{"compound": "Na3Ba3PBi2", "space_group": "P-62m", "method": "GW (G₀W₀@r²SCAN)", "calculated min. direct gap [eV]": 1.151}
{"compound": "Cs2PtH4", "space_group": "P42/mnm", "system": "(100) surface, 6.1 Å film", "method": "HSE12s", "calculated min. direct gap [eV]": 3.989}
{"compound": "orthorhombic Ga₃NPAs", "space_group": "Imm2", "system": "(010)-oriented surface, slab thickness = 3.7 Å", "method": "mBEEF", "calculated min. direct gap [eV]": 0.829}
{"compound": "orthorhombic CsCuSe", "space_group": "Cmcm", "method": "HISS+SOC", "calculated min. direct gap [eV]": 3.042, "hole effective mass (harmonic mean over directions) [m_0]": 0.865}